DFT results

TiCr₂ (Fd-3m), Sn_Ti center, 1 out of 8
functional: BLYP
substitution energy E_sub: 1.19 eV

ScNi₂B (P3₂12), Ag_Ni center, 1 out of 18
functional: LDA
remark: doubtful: it includes the strain energy of another functional's geometry
substitution energy E_sub: 1.65 eV

Ge₅Si₃C₆ (Cm), P_Ge center (site 5 of 5), 1 out of 20
functional: PBEsol
remark: doubtful: it relaxed to a cell whose proportions differ from the given one's by over 8%
substitution energy E_sub: 0.15 eV

Ga₃AlN₃P (R3m), As_N center, 1 out of 12
functional: PBEsol+D3(BJ)
remark: doubtful: it includes the strain energy of another functional's geometry
substitution energy E_sub: 1.73 eV